{"formula": "amorphous In-Ga-Zn oxide (In:Ga:Zn = 2:1:2)", "case": "O atom (neighbours Zn at 1.93 Å (which has 3 O), In at 2.04 Å (5 O), In at 2.09 Å (5 O); 3.02 Å from the defect) at an O vacancy (charge +1; the missing O was bonded to 1 In and 3 Zn; nearest metals Zn at 1.5 Å, Zn at 2.1 Å, In at 2.5 Å, Zn at 3.5 Å and Ga at 3.6 Å)", "xc": "LAK on r2SCAN geometries", "remark": "a learned potential made the glass; it may ionize in a larger cell; this form is never the stable one in HSE06", "net s spin on the atom (in its PAW sphere) [electrons]": 0.003, "net p spin on the atom (in its PAW sphere) [electrons]": 0.036}
{"formula": "gaseous pyrrolidine", "xc": "ωB97M-V//ωB97X-D3(BJ)", "change in the cation's energy on relaxing from the neutral's geometry [eV]": -1.02}
{"formula": "a 5-atom Mo cluster on Si(111), with one CH3 on each top Si atom", "case": "lowest form found, unreacted with the surface", "xc": "DFT-PBEsol", "remark": "the same calculation in r2SCAN+rVV10 missed its lab check; an atom lies within the surface; includes the cost of raising sunken adatoms to the surface; rests on an intact structure that is metastable against reacting with the surface", "binding energy per atom against isolated adatoms (positive if bound) [eV]": 0.22}
{"formula": "Mg-Tl compound Mg2Tl", "sg": "P-62m", "case": "r2SCAN structure", "xc": "r2SCAN + Boltzmann transport with a constant relaxation time", "remark": "this method missed its lab check on Hall coefficients for a constant mean free path; a component's sign depends on the scattering that is assumed", "ordinary weak-field Hall coefficient at 295 K (negative if electron-like) (field along a) [×10⁻¹⁰ m³/C]": 1.31, "ordinary weak-field Hall coefficient at 295 K (negative if electron-like) (field along c) [×10⁻¹⁰ m³/C]": 1.32, "ordinary weak-field Hall coefficient at 295 K (negative if electron-like) (averaged over directions) [×10⁻¹⁰ m³/C]": 1.31}